{"compound": "NiVO4", "space_group": "No. 12", "system": "uniaxial [010] strain of +3%", "method": "r2SCAN", "longest distance from V to its first shell of neighbours [Å]": 1.703, "mean transverse strain [%]": -0.992}
{"compound": "PtMoO4", "space_group": "P-1", "method": "PBEsol", "formation energy [eV per atom]": -1.29}
{"compound": "Pb2CdSnTe4", "space_group": "No. 160", "method": "GW (G0W0 from PBE)", "computed band gap [eV]": 0.41}
{"compound": "ordered Si0.5Sn0.5", "space_group": "No. 82", "method": "LMBJ", "hole mass (harmonic mean over directions) [m_e]": 0.150}